Compound, Functional, Remark, Adsorption energy from the free atom (negative if bound) [eV]
isolated Mo adatom on Cu(100) with 25% Co in the top layer, RPBE, the same calculation in r2SCAN+rVV10 missed its lab check on metal adatoms; functionals disagree on its spin; the added element's arrangement is assumed, -2.871